When Ruddlesden-Popper Sr4Ti3O10 ((001) film at +1% biaxial strain, space group Cmce, the ideal Ruddlesden-Popper cell's axes a ≤ b) is calculated with LDA (remark: the same calculation in r2SCAN+rVV10 missed its lab check; functionals disagree on whether it's polar; one mode may be slightly unstable; r2SCAN+rVV10 missed a lab check of how strain shifts anatase's soft mode), the soft phonon frequency for polarization along a is -25 cm⁻¹, the polar soft-mode frequency ωSM along b is -25 cm⁻¹, the c-axis soft-mode frequency is 181 cm⁻¹, the fraction of the a-axis ionic permittivity due to the soft mode is 0.77, the soft-mode share of the b-axis lattice permittivity is 0.77 and the fractional soft-mode contribution to ε_ion along c is 0.31.
We ran PBEsol on SrHfO3 in the perovskite structure with 1 H_i and 1 Hf-site Sc per 8 f.u. (most favorable arrangement found, cell and ions relaxed, space group P1, referred to pseudo-cubic axes a ≤ b ≤ c) (remark: the same calculation in r2SCAN+rVV10 missed its lab check) and found that its soft phonon frequency for polarization along a is 217 cm⁻¹, its polar soft-mode frequency ωSM along b is 234 cm⁻¹, its c-axis soft-mode frequency is 121 cm⁻¹, its fraction of the a-axis ionic permittivity due to the soft mode is 0.20, its soft-mode share of the b-axis lattice permittivity is 0.13 and its fractional soft-mode contribution to ε_ion along c is 0.12.